Calculated properties

compound, functional, result
"Pb hopping along Si³⁺-O-Si⁴⁺ at a Si(110)/SiO2 interface, model A (across 18: Si-O-Si 143°) at -0.1% strain", "r²SCAN (VASP, relaxed, arrangements: 3)", formation energy relative to the atom in crystalline Si 1.91 eV; energy change in the hop -0.00540 eV
"Se for Ge in the film (site 1, with 1 Ti and 5 Ge as neighbours) at a contact of amorphous Ti0.50Ge0.50 on Ge, sample 2", "PET-MAD (a learned potential, unrelaxed)", segregation energy from the bulk -1.36 eV
Σ27(115) CSL boundary in copper with interstitial S in void 1 and S substituted for the loosely packed Cu atom in the 2-fold cell, "r²SCAN (our DFT code, on a learned potential's structure, coarse mesh)", segregation energy per defect -0.966 eV; boundary energy -0.123 J/m²
Σ9(114) Mo with O_i at both GB sites 1 and 3, PET-MAD (a learned potential), segregation energy per defect -2.67 eV; boundary energy -2.21 J/m²; excess volume 0.679 Å
"O hopping along Ge(for Si³⁺)-CH2(for O)-Si⁴⁺ at a Si(001)/SiO2 interface, model A (across 1: Si-O-Si 118°) at -4.0% strain", "HSE06 (VASP, on a learned potential's structure, spin orbit: False)", formation energy relative to the atom in crystalline Si 1.91 eV; migration barrier 1.57 eV
(HO)3Si-OH molecule, "OrbMol (a learned potential, on PBE0 structures)", Si-O bond energy 5.906 eV; reaction energy with an F atom -0.965 eV
"C jump between two O neighbors of Si⁴⁺ in amorphous SiO2 (structure A, around site 5, Si-O-Si = 119° and 156°)", PET-MAD (a learned potential), formation energy relative to the atom in crystalline Si 3.95 eV; energy change in the hop 0.469 eV
O/Cu(111) at +9% strain, PET-MAD (a learned potential), O adsorption energy at 1/4 ML -3.11 eV; O adsorption energy from 1/4 to 1/2 ML -2.15 eV; O adsorption energy from 1/2 to 1 ML -0.523 eV; upright O vibration at 1/4 ML 344 cm⁻¹
Cu Σ11(113) GB in a 5× cell co-doped with C (interstitial site 1 plus loose substitutional site) and S (tight substitutional site), "LDA (SIESTA, on a learned potential's structure, single-ζ, transmission mesh ang: 180)", specific resistance 0.6816 fΩ m²
"Ge migrating along the Si⁴⁺-O-Si⁴⁺ bridge in amorphous SiO2 (model G, site 21, Si-O-Si bond angle 130°)", HSE06, formation energy relative to the atom in crystalline Si 3.17 eV; energy change in the hop -0.304 eV; migration barrier 1.36 eV
"Ga-on-Si defect in atomic layer 3 (site 1, next to 4 Si atoms) of the Si/amorphous Ti0.50Si0.50 junction, sample 26", "a tunnelling model on r²SCAN (our DFT code, on VASP's structure)", log10 of the contact resistivity in Ω cm² -8.86
Σ27(115) grain boundary in Rh with S at interstitial site 1 and substitutional Cl at the loose site, PET-MAD (a learned potential), segregation energy per defect -1.64 eV; boundary energy -1.53 J/m²; excess volume 1.88 Å
Σ5(210) grain boundary in Rh with S in hole 1 and B in hole 2 and H in hole 3, PET-MAD (a learned potential), segregation energy per defect -0.537 eV; boundary energy -0.225 J/m²; excess volume 1.67 Å
"W Σ3(111) GB + Si (interstitial, site 1)", "r²SCAN (our DFT code, on a learned potential's structure)", specific resistance 1.861 fΩ m²
"O–Si⁴⁺–N migration path for lithium in a-SiO2 (N in place of one O, sample E, site 20, θ(Si–O–Si) = 120° and 127°)", "r²SCAN (CP2K, on a learned potential's structure)", energy change in the hop -0.582 eV; migration barrier 0.29 eV
oxygen on the (110) face of molybdenum after a 1-langmuir dose of O2 at 450 K, kinetic Monte Carlo on the mean of r²SCAN and BEEF-vdW, oxygen coverage 0.095 ML